DFT results

Formula; Case; Theory; Remark; Result
non-polar orthorhombic (Pbcn) HfO2 with Mg on 3.12% of the cation sites and compensating vacancies on 1.56% of the O sites; clamped to the polar phase's (001) plane at -1% biaxial strain, in its own lowest orientation, one quasi-random Hf31MgO63 cell; r2SCAN; not checked against measurements; energy difference from the polar Pca2_1 film, E − E_film(Pca2_1) 29.1 meV per formula unit
a free-standing (001) film of 6 cation layers cut from polar orthorhombic (Pca21) HfO2; polar axis c, with 1 × (O replaced by 2 F) on each face per 26 Å² cell, faces named by its polarization as cut; LDA on r2SCAN+rVV10 geometries; "not checked against measurements; the film left that phase as it relaxed, and what it became depends on the search"; "surface excess energy per unit area, averaged over the top and bottom surfaces and referenced to the crystal and free HF and H₂O at 0 K 0.127 J/m^2; formation energy relative to bulk monoclinic P21/c and gas-phase HF and H₂O at 0 K 83.1 meV per cation; E_vac(P+ face) − E_vac(P− face) -0.14 eV"